formula; case; method; remark; result
amorphous In-Ga-Zn-O (In:Ga:Zn = 3:2:1); "Ga atom (bonded to 5 O; 2.69 Å from the defect) at interstitial H (charge +1; as a hydroxyl; nearest metals Ga at 2.4 Å, In at 2.6 Å, Ga at 2.7 Å, Ga at 2.7 Å and In at 3.2 Å)"; HSE06 on r²SCAN geometries; "such values missed their lab check; a learned potential made the glass"; ⁷¹Ga QCC (C_Q) 17.2 MHz
non-crystalline In-Ga oxide of metal composition In:Ga = 1:1; "Ga atom (bonded to 4 O; 2.60 Å from the defect) at interstitial H (charge -1; as a hydroxyl; nearest metals Ga at 2.4 Å, Ga at 2.6 Å, Ga at 2.6 Å, In at 2.7 Å and In at 3.4 Å)"; HSE06 on r²SCAN geometries; "such values missed their lab check; a learned potential made the glass; metals trap two of the electrons, and in HSE06 such forms are almost never as stable as charge +1"; ⁷¹Ga QCC (C_Q) 21.6 MHz
non-crystalline Ga-Zn oxide of metal composition Ga:Zn = 2:1; "Ga atom (bonded to 4 O; 3.81 Å from the defect) at an O vacancy holding one H (charge -1; as H on metal; the missing O was bonded to 3 Ga; nearest metals Ga at 1.6 Å, Ga at 1.7 Å, Ga at 2.2 Å, Zn at 3.3 Å and Ga at 3.5 Å)"; HSE06 on r²SCAN geometries; "such values missed their lab check; a learned potential made the glass; metals trap two of the electrons"; ⁷¹Ga QCC (C_Q) -6.5 MHz
amorphous Ga2O3 (a-Ga2O3); "Ga atom (bonded to 4 O; 3.57 Å from the defect) at interstitial H (charge -1; as a hydroxyl; nearest metals Ga at 2.4 Å, Ga at 2.5 Å, Ga at 2.7 Å, Ga at 3.3 Å and Ga at 3.3 Å)"; r2SCAN meta-GGA; "such values missed their lab check; a learned potential made the glass; metals trap two of the electrons; includes a lasting rearrangement of the glass"; "⁷¹Ga QCC (C_Q) -13.3 MHz; electric field gradient asymmetry parameter 0.39"
non-crystalline In-Ga oxide of metal composition In:Ga = 1:5; Ga atom (bonded to 4 O at 1.78 to 1.87 Å), pristine structure from quench run 3; HSE06 on r²SCAN geometries; "such values missed their lab check; a learned potential made the glass; the sign means little, as η is near 1"; ⁷¹Ga QCC (C_Q) -20.1 MHz
amorphous In-Ga oxide (In:Ga = 1:2); Ga atom (bonded to 5 O at 1.84 to 2.18 Å), defect-free, quenched sample 4; r2SCAN meta-GGA; "such values missed their lab check; a learned potential made the glass"; "⁷¹Ga QCC (C_Q) -18.3 MHz; electric field gradient asymmetry parameter 0.45"
amorphous In-Ga-Zn-O (In:Ga:Zn = 1:4:1); Ga atom (bonded to 4 O at 1.81 to 1.87 Å) (the 2nd highest in coupling of 3 such), pristine structure from quench run 6; r2SCAN meta-GGA; "such values missed their lab check; a learned potential made the glass; the sign means little, as η is near 1"; "⁷¹Ga QCC (C_Q) -11.2 MHz; electric field gradient asymmetry parameter 0.93"
non-crystalline In-Ga oxide of metal composition In:Ga = 2:1; "Ga atom (bonded to 5 O; 3.73 Å from the defect) at interstitial H (charge -1; as a hydroxyl; nearest metals Ga at 2.5 Å, In at 2.6 Å, In at 2.7 Å, Ga at 2.8 Å and In at 3.5 Å)"; HSE06 on r²SCAN geometries; "such values missed their lab check; a learned potential made the glass; it may ionize in a larger cell; metals trap two of the electrons, and in HSE06 such forms are almost never as stable as charge +1; the sign means little, as η is near 1"; ⁷¹Ga QCC (C_Q) -10.5 MHz
amorphous Ga-Zn oxide (Ga:Zn = 5:1); "Ga atom (bonded to 5 O; 3.92 Å from the defect) at an O vacancy holding two H (charge +2; as one H on metal and a hydroxyl; the missing O was bonded to 3 Ga; nearest metals Ga at 1.9 Å, Ga at 2.0 Å, Ga at 2.1 Å, Zn at 3.0 Å and Ga at 3.1 Å)"; r2SCAN meta-GGA; "such values missed their lab check; a learned potential made the glass"; "⁷¹Ga QCC (C_Q) -17.0 MHz; electric field gradient asymmetry parameter 0.65"
amorphous Ga-Zn oxide (Ga:Zn = 1:1); "Ga atom (bonded to 4 O; 3.72 Å from the defect) at interstitial H (charge +1; as a hydroxyl; nearest metals Ga at 2.4 Å, Zn at 2.6 Å, Zn at 2.6 Å, Ga at 2.6 Å and Zn at 2.7 Å)"; HSE06 on r²SCAN geometries; "such values missed their lab check; a learned potential made the glass"; ⁷¹Ga QCC (C_Q) -17.5 MHz
amorphous In-Ga-Zn-O (In:Ga:Zn = 3:1:2); "Ga atom (bonded to 4 O; 3.73 Å from the defect) at interstitial H (charge -1; as H on metal; nearest metals Ga at 1.7 Å, In at 1.9 Å, In at 2.3 Å, Zn at 3.2 Å and Ga at 3.5 Å)"; r2SCAN meta-GGA; "such values missed their lab check; a learned potential made the glass; usually not the lowest form at this charge; the sign means little, as η is near 1"; "⁷¹Ga QCC (C_Q) -8.1 MHz; electric field gradient asymmetry parameter 0.99"
amorphous In-Ga-Zn oxide (In:Ga:Zn = 2:3:1); "Ga atom (neighbours O at 1.87, 1.96, 1.97, 1.98 and 2.05 Å; nearest metal In at 3.04 Å; 3.98 Å from the defect) at an O vacancy (charge +2; the missing O was bonded to 4 In; nearest metals In at 2.0 Å, In at 2.3 Å, In at 2.3 Å, In at 2.4 Å and Ga at 3.8 Å)"; HSE06 on r²SCAN geometries; "such values missed their lab check; a learned potential made the glass; includes a lasting rearrangement of the glass"; "⁷¹Ga QCC (C_Q) 14.4 MHz; electric field gradient asymmetry parameter 0.33"
amorphous In-Ga-Zn oxide (In:Ga:Zn = 2:1:3); "Ga atom (bonded to 4 O; 2.71 Å from the defect) at interstitial H (charge -1; as H on metal; nearest metals In at 1.9 Å, In at 2.5 Å, In at 2.5 Å, Zn at 2.5 Å and Ga at 2.7 Å)"; LAK on r²SCAN geometries; "such values missed their lab check; a learned potential made the glass; usually not the lowest form at this charge"; ⁷¹Ga QCC (C_Q) 17.1 MHz
amorphous In-Ga-Zn oxide (In:Ga:Zn = 1:2:1); "Ga atom (bonded to 4 O; 3.17 Å from the defect) at an O vacancy holding one H (charge -1; as H on metal; the missing O was bonded to 2 Ga and 1 Zn; nearest metals Ga at 1.4 Å, Ga at 2.1 Å, Zn at 2.6 Å, Ga at 2.9 Å and Ga at 3.1 Å)"; HSE06 on r²SCAN geometries; "such values missed their lab check; a learned potential made the glass; it may ionize in a larger cell; metals trap two of the electrons, and in HSE06 such forms are almost never as stable as charge +1"; ⁷¹Ga QCC (C_Q) 22.9 MHz
amorphous phase of InGaZnO4 (3 K/ps quench); "Ga atom (bonded to 4 O; 2.62 Å from the defect) at interstitial H (charge +1; as a hydroxyl; nearest metals Zn at 2.3 Å, Zn at 2.4 Å, Zn at 2.5 Å, Ga at 2.6 Å and In at 2.9 Å)"; LAK on r²SCAN geometries; "such values missed their lab check; a learned potential made the glass; includes a lasting rearrangement of the glass; the sign means little, as η is near 1"; ⁷¹Ga QCC (C_Q) -19.7 MHz
amorphous In-Ga-Zn-O (In:Ga:Zn = 1:3:6); "Ga atom (bonded to 5 O; 3.55 Å from the defect) at interstitial H (charge -1; as H on metal; nearest metals Zn at 1.6 Å, In at 2.2 Å, Zn at 2.6 Å, Ga at 2.7 Å and Ga at 3.1 Å)"; HSE06 on r²SCAN geometries; "such values missed their lab check; a learned potential made the glass; usually not the lowest form at this charge; includes a lasting rearrangement of the glass"; ⁷¹Ga QCC (C_Q) 15.0 MHz
amorphous Ga-Zn oxide (Ga:Zn = 1:2); "Ga atom (bonded to 4 O; 3.17 Å from the defect) at interstitial H (charge -1; as H on metal; nearest metals Zn at 1.6 Å, Zn at 1.8 Å, Ga at 3.2 Å, Ga at 3.4 Å and Zn at 3.5 Å)"; r2SCAN meta-GGA; "such values missed their lab check; a learned potential made the glass; usually not the lowest form at this charge; includes a lasting rearrangement of the glass"; "⁷¹Ga QCC (C_Q) 23.7 MHz; electric field gradient asymmetry parameter 0.02"